At the DFT-r2SCAN level, monoclinic Ir$_3$WO$_8$ (P2/m) shows a density of states within about 0.4 eV of the Fermi level of 0.466 states/eV per atom.

According to DFT-r2SCAN, trigonal Pb$_5$Li$_{18}$Si$_3$ (P3m1) has a density of states within about 0.4 eV of the Fermi level of 0.214 states/eV per atom.